First-principles data

AgBrF4 (I4/mcm) was studied in r2SCAN, where its density equals 4.82 g/cm³, its energy above competing phases equals 19 meV/atom and its cohesive energy equals 2.34 eV/atom.